DFT results

CaFeRuSi2 (I-4m2) | r²SCAN + SOC | orbital moment per Fe atom (M ∥ c) 0.054 μ_B | Fe orbital moment for magnetization along the a axis 0.066 μ_B
MnNi3Zn2 (P4/mmm) | r²SCAN + SOC | orbital moment per Mn atom (M ∥ c) 0.015 μ_B | Mn orbital moment for magnetization along the a axis 0.014 μ_B
ScMnZn4 (F-43m) | r²SCAN + SOC | Mn orbital moment for magnetization along [1 −1 1] 0.010 μ_B | Mn orbital moment for magnetization along [110] 0.012 μ_B
Mg3VBr8 (R-3m) | r²SCAN + SOC | V orbital moment for magnetization along [−0.17 −0.35 1] -0.006 μ_B
Cu2FeGa (P4/mmm) | r²SCAN + SOC | orbital moment per Fe atom (M ∥ c) 0.049 μ_B | orbital moment per Ga atom (M ∥ c) -0.005 μ_B | Fe orbital moment for magnetization along the a axis 0.046 μ_B | Ga orbital moment for magnetization along the a axis -0.001 μ_B
CrPd3Au2 (Cmmm) | r²SCAN + SOC | Cr orbital moment for magnetization along [1 −0.17 0] 0.022 μ_B | Cr orbital moment for magnetization along [1 0.65 0] 0.011 μ_B
FeNi2 (Pnma) | r²SCAN + SOC | m_orb(Fe) for M ∥ b 0.054 μ_B | Fe orbital moment for magnetization along the a axis 0.053 μ_B
CrSbS3 (chromium antimony trisulfide) (P21/m) | r²SCAN + SOC | Cr orbital moment for magnetization along [1 0 0.83] -0.016 μ_B | Sb orbital moment for magnetization along [1 0 0.83] -0.002 μ_B | Cr orbital moment for magnetization along [1 0 −0.63] -0.017 μ_B | Sb orbital moment for magnetization along [1 0 −0.63] -0.004 μ_B
Cr2CoNi6 (Fmmm) | r²SCAN + SOC | orbital moment per Cr atom (M ∥ c) -0.007 μ_B | Cr orbital moment for magnetization along the a axis 0.002 μ_B
Fe5Co6Al (Immm) | r²SCAN + SOC | orbital moment per Al atom (M ∥ c) -0.002 μ_B | m_orb(Al) for M ∥ b -0.002 μ_B
ScCo2Al (Pmma) | r²SCAN + SOC | m_orb(Sc) for M ∥ b -0.019 μ_B | m_orb(Al) for M ∥ b -0.002 μ_B | Sc orbital moment for magnetization along the a axis -0.011 μ_B | Al orbital moment for magnetization along the a axis -0.003 μ_B
YFeSi (P-62m) | r²SCAN + SOC | Fe orbital moment for magnetization along [120] 0.061 μ_B | orbital moment per Fe atom (M ∥ c) 0.055 μ_B